Crystal  System  Theory  Remark  Result
clean TiN (100) facet  reaction C4H7O* + H2 → butanal + H* at a full inhibitor layer of butanal (bound by butanal → C4H7O* + ½ H2; 5.6 per nm²), supercell area of 1.78 nm²  optB88-vdW//r2SCAN+rVV10  r2SCAN+rVV10 missed its lab check on layers' densities and losses  transition-state energy relative to the adsorbed state 0.84 eV; transition-state energy relative to the separated reactants 0.76 eV; adsorbed-product state energy with respect to the isolated reactants 0.53 eV; ΔE, separated reactants → separated products 1.75 eV; energy cost of desorbing the volatile by-product 1.22 eV
OH-terminated a-HfO2 (6.7 groups/nm²) following O–H* + Mo[NC(CH3)3]2[N(CH3)2]2(g) → O–Mo[NC(CH3)3]2[N(CH3)2]* + HN(CH3)2(g)  reaction Mo(NtBu)2(NMe2)* + H2 → MoH(NtBu)(NHtBu)(NMe2)*, supercell area of 2.39 nm²  r2SCAN+rVV10  not checked against measurements; one patch of a glass that a learned potential made; other bonds change too; the reference surface relaxed to a lower form  transition-state energy relative to the adsorbed state 1.31 eV; transition-state energy relative to the separated reactants 1.23 eV; adsorbed-product state energy with respect to the isolated reactants 0.00 eV